DFT results

Crystal  Symmetry  Method  Result
B33 ZrAl  -  r2SCAN meta-GGA  spin polarisation of the current, negative for the minority spin 0.0 %; lowest plasma frequency of any direction 3.34 eV; highest plasma frequency of any direction 6.06 eV; resistivity times mean free path 13.1 10⁻¹⁶ Ω m²; resistivity times mean free path, along the best axis 7.3 10⁻¹⁶ Ω m²; resistivity times mean free path, along the worst axis 22.2 10⁻¹⁶ Ω m²
tetragonal LiCu2P2  I4/mmm  r2SCAN meta-GGA  net moment 0.00 μB per atom
Sr2LaNi  P-3m1  r2SCAN meta-GGA  volume 40.2 Å³ per atom
monoclinic Nb2Se3  P21/m  r²SCAN+rVV10  width of the hyperbolic range of photon energy 0.00 eV; chroma C* 1; lightness L* 68; redness a* 1; yellowness b* 0.00; least plasma energy over polarisations 1.29 eV
tetragonal CaNi2Ge2  I4/mmm  r2SCAN meta-GGA  reflectance at 633 nm 44 %; transmittance of daylight through a film 10 nm thick 45 %; contrast of the reflectance between polarisations at 633 nm 8 points; mean ε2 of the transitions between bands from 800 to 2500 nm 21.1; mean absorption of a small sphere in water from 700 to 1350 nm 8.7 μm² per μm³; mean absorption of a small sphere in water from 400 to 700 nm 22.2 μm² per μm³
hexagonal LiPd  P-6m2  r2SCAN meta-GGA  density 6.86 g/cm³; energy above competing phases -50 meV/atom; cohesive energy 3.25 eV/atom; states at Fermi level 0.27 per eV per atom
cubic ScCuZnAl  F-43m  phonons alone in PBEsol, at 300 K  mean free path of electrons at 300 K 11.8 nm
CsRbPd2Te4  C2221  r2SCAN meta-GGA  volume 37.3 Å³ per atom